First-principles data

GaAlN2 in Pna21, (010) surface, 12.6 Å film / r²SCAN / electron affinity 3.1 eV
Pb4SnSSe4 in I4/m, (100) surface, 9.5 Å film / r²SCAN / ionization energy 4.7 eV